First-principles data

[GGA-PBEsol] single Cu adatom on the Mo(110) surface alloy with 25 at.% Cr in the outermost layer (remark: the added element's arrangement is assumed): shortest distance to an Mo atom at the transition state of the lowest-barrier hop = 2.46 Å, elevation above the unadsorbed surface's outermost atom at the activated state of the easiest hop = 2.02 Å, atoms-in-molecules (AIM) charge at the saddle point of the minimum-barrier hop = -0.22 e, absolute value of the Hirshfeld-projected spin moment on the adatom, easiest-hop TS = 0.00 μB